| Formula | Case | Method | Remark | Result |
|---|---|---|---|---|
| amorphous oxide of In and Ga in the atomic ratio 1:2 | O atom (bonded to 1 In and 2 Ga at 1.80 to 2.21 Å), quenched structure 6, no defects | r2SCAN | such values missed their lab check; a learned potential made the glass; the sign means little, as η is near 1 | ¹⁷O quadrupole coupling C_Q (eQV_zz/h) -4.93 MHz; quadrupolar asymmetry parameter η<sub>Q</sub> 0.98 |
| amorphous oxide of Ga and Zn in the atomic ratio 1:2 | O atom (bonded to 1 Ga and 3 Zn; 3.11 Å from the defect) at an O vacancy (charge 0; the missing O was bonded to 4 Zn; nearest metals Zn at 1.5 Å, Zn at 1.6 Å, Zn at 1.9 Å, Zn at 2.2 Å and Zn at 3.1 Å) | r2SCAN | such values missed their lab check; a learned potential made the glass | ¹⁷O quadrupole coupling C_Q (eQV_zz/h) 1.48 MHz; quadrupolar asymmetry parameter η<sub>Q</sub> 0.70 |
| amorphous In-Zn oxide (In:Zn = 5:1) | O atom (bonded to 2 In and 2 Zn; to 3 In and 1 Zn without the defect; 2.76 Å from the defect) at an O vacancy holding two H (charge 0; as two H on metals; the missing O was bonded to 3 In; nearest metals In at 1.8 Å, In at 2.2 Å, In at 2.3 Å, In at 3.1 Å and In at 3.3 Å) | LAK on r²SCAN geometries | such values missed their lab check; a learned potential made the glass; includes a lasting rearrangement of the glass | ¹⁷O quadrupole coupling C_Q (eQV_zz/h) 2.89 MHz |
| a-InGaZnO<sub>4</sub> at a low density of 4.75 g/cm³ | O atom (bonded to 1 Ga and 2 Zn; 3.34 Å from the defect) at two interstitial H from a split H2 (charge 0; as one H on metal and a hydroxyl; the metals nearest to either H are In at 1.7 Å, Zn at 2.4 Å, Zn at 2.4 Å, In at 2.8 Å and Zn at 3.4 Å) | r2SCAN | such values missed their lab check; a learned potential made the glass; the structure isn't a minimum in HSE06 | ¹⁷O quadrupole coupling C_Q (eQV_zz/h) 5.14 MHz; quadrupolar asymmetry parameter η<sub>Q</sub> 0.43 |
| In-Ga-Zn oxide (amorphous, 5:1:3 metal atomic ratio) | O atom (bonded to 2 In and 2 Zn; 3.81 Å from the defect) at an O vacancy holding one H (charge +1; as H on metal; the missing O was bonded to 2 In and 2 Zn; nearest metals In at 1.9 Å, Zn at 2.0 Å, Zn at 2.4 Å, In at 2.6 Å and Ga at 3.5 Å) | HSE06 on r²SCAN geometries | such values missed their lab check; a learned potential made the glass | ¹⁷O quadrupole coupling C_Q (eQV_zz/h) -1.51 MHz |
| In-Ga-Zn oxide (amorphous, 1:1:2 metal atomic ratio) | O atom (neighbours Zn at 1.88 Å (which has 3 O), Zn at 1.98 Å (4 O), Zn at 2.07 Å (4 O), In at 2.17 Å (6 O); 3.48 Å from the defect) at an O vacancy with one H 4.3 Å away (charge -1; as H on metal; the missing O was bonded to 2 In and 2 Zn; the metals nearest to the vacant site are In at 1.7 Å, Zn at 1.9 Å, Zn at 2.0 Å, Zn at 2.6 Å and Zn at 3.3 Å) | HSE06 on r²SCAN geometries | such values missed their lab check; a learned potential made the glass; it may ionize in a larger cell; metals trap two of the electrons, and in HSE06 such forms are almost never as stable as charge +1; includes a lasting rearrangement of the glass | ¹⁷O quadrupole coupling C_Q (eQV_zz/h) 2.06 MHz; quadrupolar asymmetry parameter η<sub>Q</sub> 0.47 |
| In-Ga-Zn oxide (amorphous, 4:1:1 metal atomic ratio) | O atom (bonded to 4 In; 3.06 Å from the defect) at an O vacancy holding one H (charge -1; as H on metal; the missing O was bonded to 4 In; nearest metals In at 1.6 Å, In at 2.0 Å, In at 2.3 Å, In at 2.7 Å and In at 3.8 Å) | HSE06 on r²SCAN geometries | such values missed their lab check; a learned potential made the glass; it may ionize in a larger cell; metals trap two of the electrons, and in HSE06 such forms are almost never as stable as charge +1 | ¹⁷O quadrupole coupling C_Q (eQV_zz/h) 2.06 MHz |
| In-Ga-Zn oxide (amorphous, 2:1:2 metal atomic ratio) | O atom (bonded to 2 In and 1 Ga; 3.04 Å from the defect) at an O vacancy holding two H (charge +2; as one H on metal and a hydroxyl; the missing O was bonded to 3 In and 1 Zn; nearest metals Zn at 1.9 Å, In at 2.1 Å, In at 2.2 Å, Ga at 3.7 Å and In at 3.8 Å) | LAK on r²SCAN geometries | such values missed their lab check; a learned potential made the glass | ¹⁷O quadrupole coupling C_Q (eQV_zz/h) 2.30 MHz |
| amorphous In-Ga-Zn oxide (In:Ga:Zn = 1:4:1) | O atom (bonded to 1 In and 2 Ga; 2.80 Å from the defect) at interstitial H (charge +1; as a hydroxyl; nearest metals Ga at 2.4 Å, Ga at 2.6 Å, In at 2.6 Å, Zn at 2.8 Å and In at 3.3 Å) | HSE06 on r²SCAN geometries | such values missed their lab check; a learned potential made the glass; includes a lasting rearrangement of the glass | ¹⁷O quadrupole coupling C_Q (eQV_zz/h) 6.27 MHz |
| amorphous In-Ga-Zn oxide (In:Ga:Zn = 3:1:1) | O atom (bonded to 3 In and 1 Zn; 3.08 Å from the defect) at an O vacancy with one H 2.1 Å away (charge -1; as H on metal; the missing O was bonded to 1 In and 3 Zn; the metals nearest to the vacant site are Zn at 1.6 Å, Zn at 1.9 Å, In at 2.0 Å, Zn at 2.7 Å and Zn at 3.3 Å) | HSE06 on r²SCAN geometries | such values missed their lab check; a learned potential made the glass; it may ionize in a larger cell; metals trap two of the electrons, and in HSE06 such forms are almost never as stable as charge +1 | ¹⁷O quadrupole coupling C_Q (eQV_zz/h) -2.32 MHz |
| amorphous In-Ga oxide (In:Ga = 2:1) | O atom (bonded to 1 In and 2 Ga; 2.73 Å from the defect) at an O vacancy holding one H (charge -1; as H on metal; the missing O was bonded to 1 In and 2 Ga; nearest metals In at 1.7 Å, Ga at 1.9 Å, Ga at 2.4 Å, In at 3.2 Å and Ga at 3.4 Å) | HSE06 on r²SCAN geometries | such values missed their lab check; a learned potential made the glass; it may ionize in a larger cell; metals trap two of the electrons, and in HSE06 such forms are almost never as stable as charge +1; the sign means little, as η is near 1 | ¹⁷O quadrupole coupling C_Q (eQV_zz/h) 4.58 MHz |
| amorphous-phase Ga<sub>2</sub>O<sub>3</sub> | O atom (bonded to 3 Ga; 3.62 Å from the defect) at an O vacancy with one H 2.4 Å away (charge -1; as H on metal; the missing O was bonded to 4 Ga; the metals nearest to the vacant site are Ga at 1.2 Å, Ga at 1.5 Å, Ga at 3.2 Å, Ga at 3.4 Å and Ga at 3.4 Å) | LAK on r²SCAN geometries | such values missed their lab check; a learned potential made the glass; metals trap two of the electrons | ¹⁷O quadrupole coupling C_Q (eQV_zz/h) 4.03 MHz |
| amorphous oxide of Ga and Zn in the atomic ratio 1:1 | O atom (bonded to 1 Ga and 2 Zn; to 2 Ga and 2 Zn without the defect; 3.09 Å from the defect) at interstitial H (charge -1; as a hydroxyl; nearest metals Zn at 2.4 Å, Zn at 2.4 Å, Zn at 2.5 Å, Zn at 2.6 Å and Ga at 2.7 Å) | r2SCAN | such values missed their lab check; a learned potential made the glass; metals trap two of the electrons; includes a lasting rearrangement of the glass | ¹⁷O quadrupole coupling C_Q (eQV_zz/h) -4.45 MHz; quadrupolar asymmetry parameter η<sub>Q</sub> 0.85 |
| amorphous In-Ga oxide (In:Ga = 1:1) | O atom (bonded to 1 In and 2 Ga; 3.10 Å from the defect) at an O vacancy (charge +2; the missing O was bonded to 3 Ga; nearest metals Ga at 2.2 Å, Ga at 2.2 Å, Ga at 2.8 Å, Ga at 2.9 Å and Ga at 3.5 Å) | HSE06 on r²SCAN geometries | such values missed their lab check; a learned potential made the glass | ¹⁷O quadrupole coupling C_Q (eQV_zz/h) 6.17 MHz |
| In-Ga-Zn oxide (amorphous, 2:1:3 metal atomic ratio) | O atom (bonded to 1 In and 3 Zn; 3.92 Å from the defect) at an O vacancy holding one H (charge +1; as H on metal; the missing O was bonded to 1 In, 1 Ga and 1 Zn; nearest metals Zn at 1.9 Å, In at 2.2 Å, In at 3.0 Å, Zn at 3.1 Å and Zn at 3.1 Å) | r2SCAN | such values missed their lab check; a learned potential made the glass; includes a lasting rearrangement of the glass | ¹⁷O quadrupole coupling C_Q (eQV_zz/h) -2.98 MHz; quadrupolar asymmetry parameter η<sub>Q</sub> 0.81 |
| amorphous oxide of In and Zn in the atomic ratio 1:5 | O atom (bonded to 4 Zn at 1.90 to 2.10 Å), quenched structure 6, no defects | r2SCAN | such values missed their lab check; a learned potential made the glass | ¹⁷O quadrupole coupling C_Q (eQV_zz/h) -1.88 MHz; quadrupolar asymmetry parameter η<sub>Q</sub> 0.67 |
| amorphous In-Ga oxide (In:Ga = 1:5) | O atom (bonded to 1 In and 2 Ga; 1.62 Å from the defect) at interstitial H (charge -1; as a hydroxyl; nearest metals Ga at 2.2 Å, Ga at 2.4 Å, In at 2.7 Å, In at 3.0 Å and Ga at 3.2 Å) | HSE06 on r²SCAN geometries | such values missed their lab check; a learned potential made the glass; metals trap two of the electrons, and in HSE06 such forms are almost never as stable as charge +1; includes a lasting rearrangement of the glass | ¹⁷O quadrupole coupling C_Q (eQV_zz/h) 3.72 MHz |
| amorphous oxide of In and Zn in the atomic ratio 1:2 | O atom (bonded to 1 In and 3 Zn; 3.32 Å from the defect) at interstitial H (charge -1; as a hydroxyl; nearest metals Zn at 2.2 Å, Zn at 2.5 Å, Zn at 2.6 Å, In at 2.8 Å and In at 2.9 Å) | r2SCAN | such values missed their lab check; a learned potential made the glass; it may ionize in a larger cell; metals trap two of the electrons, and in HSE06 such forms are almost never as stable as charge +1; the sign means little, as η is near 1 | ¹⁷O quadrupole coupling C_Q (eQV_zz/h) -1.97 MHz; quadrupolar asymmetry parameter η<sub>Q</sub> 0.94 |
| amorphous oxide of Ga and Zn in the atomic ratio 1:5 | O atom (bonded to 4 Zn; 3.22 Å from the defect) at an O vacancy (charge 0; the missing O was bonded to 1 Ga and 3 Zn; nearest metals Zn at 1.5 Å, Zn at 1.6 Å, Zn at 1.6 Å, Ga at 2.6 Å and Zn at 3.2 Å) | HSE06 on r²SCAN geometries | such values missed their lab check; a learned potential made the glass | ¹⁷O quadrupole coupling C_Q (eQV_zz/h) -2.10 MHz |
| In-Ga-Zn oxide (amorphous, 1:2:1 metal atomic ratio) | O atom (bonded to 1 In and 2 Ga; 2.90 Å from the defect) at an O vacancy (charge +2; the missing O was bonded to 1 In and 3 Ga; nearest metals In at 2.0 Å, Ga at 2.3 Å, Ga at 2.3 Å, Ga at 2.6 Å and Ga at 3.4 Å) | HSE06 on r²SCAN geometries | such values missed their lab check; a learned potential made the glass; includes a lasting rearrangement of the glass | ¹⁷O quadrupole coupling C_Q (eQV_zz/h) 5.22 MHz |
| In-Ga-Zn oxide (amorphous, 3:1:2 metal atomic ratio) | O atom (bonded to 1 In and 2 Ga; 2.30 Å from the defect) at interstitial H (charge -1; as a hydroxyl; nearest metals Zn at 2.4 Å, Zn at 2.5 Å, Ga at 2.9 Å, Ga at 3.2 Å and In at 3.3 Å) | LAK on r²SCAN geometries | such values missed their lab check; a learned potential made the glass; it may ionize in a larger cell; metals trap two of the electrons, and in HSE06 such forms are almost never as stable as charge +1; includes a lasting rearrangement of the glass | ¹⁷O quadrupole coupling C_Q (eQV_zz/h) 4.15 MHz |
| amorphous In2O3 | O atom (bonded to 3 In; 3.57 Å from the defect) at interstitial H (charge +1; as a hydroxyl; nearest metals In at 2.6 Å, In at 2.7 Å, In at 3.1 Å, In at 3.3 Å and In at 3.4 Å) | HSE06 on r²SCAN geometries | such values missed their lab check; a learned potential made the glass; includes a lasting rearrangement of the glass | ¹⁷O quadrupole coupling C_Q (eQV_zz/h) -3.68 MHz |
| amorphous In-Ga-Zn oxide (In:Ga:Zn = 5:1:6) | O atom (bonded to 1 In, 1 Ga and 1 Zn; to 1 In, 1 Ga and 2 Zn without the defect; 3.40 Å from the defect) at interstitial H (charge -1; as a hydroxyl; nearest metals Zn at 2.2 Å, Zn at 2.4 Å, In at 2.5 Å, Zn at 2.7 Å and In at 2.7 Å) | r2SCAN | such values missed their lab check; a learned potential made the glass; it may ionize in a larger cell; metals trap two of the electrons, and in HSE06 such forms are almost never as stable as charge +1 | ¹⁷O quadrupole coupling C_Q (eQV_zz/h) 5.13 MHz; quadrupolar asymmetry parameter η<sub>Q</sub> 0.40 |
| amorphous In-Ga-Zn oxide (In:Ga:Zn = 1:3:6) | O atom (bonded to 2 Ga and 1 Zn; 2.94 Å from the defect) at an O vacancy (charge 0; the missing O was bonded to 2 Ga and 2 Zn; nearest metals Ga at 1.5 Å, Zn at 1.6 Å, Zn at 2.3 Å, Ga at 2.7 Å and Ga at 3.5 Å) | LAK on r²SCAN geometries | such values missed their lab check; a learned potential made the glass | ¹⁷O quadrupole coupling C_Q (eQV_zz/h) 5.42 MHz |